Calculated properties

When neutral V$_\text{Si}$ in A15 trichromium silicide (supercell size: 32 atoms) is calculated with PW91, the DOS near E$_F$ (about ±0.4 eV) is 0.717 states/eV per atom.